At the mBEEF level, ordered Sn0.5Ge0.5Se in No. 166 (uniaxial strain ∥ [11-20]: +3%) shows an E_strain of 4.434 meV per atom and a uniaxial stress (tension positive) of 2.179 GPa.
At the PBEsol level, AlSiO3 in P-31m shows an elastic stiffness c13 of 73.43 GPa, an elastic stiffness c33 of 239.7 GPa, an elastic stiffness c44 of 58.95 GPa, a Poisson's ratio (Hill) of 0.261, a longitudinal sound velocity vl (polycrystalline) of 9.328 km/s and a transverse wave speed cT in a polycrystalline solid of 5.303 km/s.